Calculated properties

amorphous InGaZnO4, Zn atom (bonded to 4 O; to 5 O without the defect; 3.93 Å from the defect) at an O vacancy (charge +2; the missing O was bonded to 2 In and 1 Zn; nearest metals In at 2.0 Å, In at 2.1 Å, Zn at 2.8 Å, Zn at 3.5 Å and Ga at 3.6 Å); HSE06 on r²SCAN geometries (remark: such values missed their lab check; a learned potential made the glass; includes a lasting rearrangement of the glass); ⁶⁷Zn NQCC (C_Q): -35.2 MHz